Calculated properties

Ti(HPO<sub>3</sub>)<sub>2</sub> (space group No. 147) / hybrid DFT (HSE06) / calculated energy band gap 4.79 eV
Ba<sub>2</sub>CuGe<sub>2</sub>O<sub>7</sub> (space group No. 113) / hybrid DFT (HSE06) / calculated energy band gap 3.95 eV